1. Ir1 Pt1 Te4 (space group P2/m, no. 10): r2SCAN+rVV10 (remark: metallic, and in good metals electrons carry most of the heat) ratio of bulk to shear moduli (K/G) 1.70, longitudinal wave speed c_L 3.30 km s⁻¹, transverse sound velocity 1.89 km s⁻¹, average sound speed v_avg 2.10 km s⁻¹, Debye temperature (Θ_D) 215 K, glass limit of κ_lat 0.47 W/(m·K)
2. Bi4 N3 P1 Sr12 (space group Im-3m, no. 229): r2SCAN+rVV10 ratio of bulk to shear moduli (K/G) 1.24, longitudinal wave speed c_L 4.14 km s⁻¹, transverse sound velocity 2.58 km s⁻¹, average sound speed v_avg 2.84 km s⁻¹, Debye temperature (Θ_D) 271 K, glass limit of κ_lat 0.53 W/(m·K)
3. Sr2PbO4-type Mn2GeO4: r2SCAN+U ratio of bulk to shear moduli (K/G) 2.49, longitudinal wave speed c_L 7.04 km s⁻¹, transverse sound velocity 3.60 km s⁻¹, average sound speed v_avg 4.03 km s⁻¹, Debye temperature (Θ_D) 552 K, glass limit of κ_lat 1.7 W/(m·K); vs experiment: Mn2GeO4 (olivine structure, Pnma): longitudinal speed of sound = 6.1 km/s (polycrystal, bulk density 4.72 g/cm3); Mn2GeO4 (phase not stated): transverse speed of sound = 3.68 km/s (polycrystal, complex structure, not olivine, bulk density 5.03 g/cm3)
4. Sn1 Y5 (space group Cmmm, no. 65): r²SCAN (remark: metallic, and in good metals electrons carry most of the heat) ratio of bulk to shear moduli (K/G) 1.59, longitudinal wave speed c_L 4.02 km s⁻¹, transverse sound velocity 2.35 km s⁻¹, average sound speed v_avg 2.61 km s⁻¹, Debye temperature (Θ_D) 249 K, glass limit of κ_lat 0.50 W/(m·K)
5. Ga1 La4 Pd3 (space group Pmm2, no. 25): r²SCAN (remark: metallic, and in good metals electrons carry most of the heat) ratio of bulk to shear moduli (K/G) 3.87, longitudinal wave speed c_L 3.37 km s⁻¹, transverse sound velocity 1.48 km s⁻¹, average sound speed v_avg 1.67 km s⁻¹, Debye temperature (Θ_D) 167 K, glass limit of κ_lat 0.40 W/(m·K)
6. Mn1 Pd2 Sc3 (space group Pmmm, no. 47): r²SCAN (remark: metallic, and in good metals electrons carry most of the heat) ratio of bulk to shear moduli (K/G) 2.31, longitudinal wave speed c_L 4.93 km s⁻¹, transverse sound velocity 2.58 km s⁻¹, average sound speed v_avg 2.89 km s⁻¹, Debye temperature (Θ_D) 327 K, glass limit of κ_lat 0.81 W/(m·K)
7. Sc10Sn3Sb3 (space group P-62m): r²SCAN (remark: metallic, and in good metals electrons carry most of the heat) ratio of bulk to shear moduli (K/G) 1.54, longitudinal wave speed c_L 5.29 km s⁻¹, transverse sound velocity 3.12 km s⁻¹, average sound speed v_avg 3.46 km s⁻¹, Debye temperature (Θ_D) 362 K, glass limit of κ_lat 0.79 W/(m·K)
8. C10H12S4 (space group P-1): r2SCAN+rVV10 ratio of bulk to shear moduli (K/G) 1.96, longitudinal wave speed c_L 3.72 km s⁻¹, transverse sound velocity 2.05 km s⁻¹, average sound speed v_avg 2.28 km s⁻¹, Debye temperature (Θ_D) 310 K, glass limit of κ_lat 0.91 W/(m·K)
9. Ba8Te4Se3S (space group R-3m): r2SCAN+rVV10 ratio of bulk to shear moduli (K/G) 1.74, longitudinal wave speed c_L 3.60 km s⁻¹, transverse sound velocity 2.06 km s⁻¹, average sound speed v_avg 2.29 km s⁻¹, Debye temperature (Θ_D) 201 K, glass limit of κ_lat 0.37 W/(m·K)
10. B6 Dy2 Ni3 (space group Cmmm, no. 65): r²SCAN (remark: metallic, and in good metals electrons carry most of the heat) ratio of bulk to shear moduli (K/G) 1.34, longitudinal wave speed c_L 6.96 km s⁻¹, transverse sound velocity 4.25 km s⁻¹, average sound speed v_avg 4.70 km s⁻¹, Debye temperature (Θ_D) 640 K, glass limit of κ_lat 1.8 W/(m·K)
11. Al1 Fe4 Ti3 (space group P4/mmm, no. 123): r²SCAN (remark: metallic, and in good metals electrons carry most of the heat) ratio of bulk to shear moduli (K/G) 1.79, longitudinal wave speed c_L 7.33 km s⁻¹, transverse sound velocity 4.15 km s⁻¹, average sound speed v_avg 4.61 km s⁻¹, Debye temperature (Θ_D) 594 K, glass limit of κ_lat 1.6 W/(m·K)
12. Chevrel-phase SmMo6S8: r²SCAN (remark: metallic, and in good metals electrons carry most of the heat) ratio of bulk to shear moduli (K/G) 1.94, longitudinal wave speed c_L 5.18 km s⁻¹, transverse sound velocity 2.87 km s⁻¹, average sound speed v_avg 3.19 km s⁻¹, Debye temperature (Θ_D) 360 K, glass limit of κ_lat 0.87 W/(m·K)
13. Cs3Er2Br9 (space group R-3c): r2SCAN+rVV10 ratio of bulk to shear moduli (K/G) 2.00, longitudinal wave speed c_L 2.38 km s⁻¹, transverse sound velocity 1.30 km s⁻¹, average sound speed v_avg 1.45 km s⁻¹, Debye temperature (Θ_D) 131 K, glass limit of κ_lat 0.26 W/(m·K)
14. α′H-Ca2SiO4 (space group Pnma): r²SCAN ratio of bulk to shear moduli (K/G) 2.33, longitudinal wave speed c_L 7.40 km s⁻¹, transverse sound velocity 3.87 km s⁻¹, average sound speed v_avg 4.33 km s⁻¹, Debye temperature (Θ_D) 548 K, glass limit of κ_lat 1.5 W/(m·K)
15. Co5 Ti4 V1 (space group P4/mmm, no. 123): r²SCAN (remark: metallic, and in good metals electrons carry most of the heat) ratio of bulk to shear moduli (K/G) 1.85, longitudinal wave speed c_L 6.53 km s⁻¹, transverse sound velocity 3.66 km s⁻¹, average sound speed v_avg 4.07 km s⁻¹, Debye temperature (Θ_D) 515 K, glass limit of κ_lat 1.4 W/(m·K)
16. ZnScInF6 (space group P312): r²SCAN ratio of bulk to shear moduli (K/G) 3.12, longitudinal wave speed c_L 3.73 km s⁻¹, transverse sound velocity 1.77 km s⁻¹, average sound speed v_avg 1.99 km s⁻¹, Debye temperature (Θ_D) 231 K, glass limit of κ_lat 0.62 W/(m·K)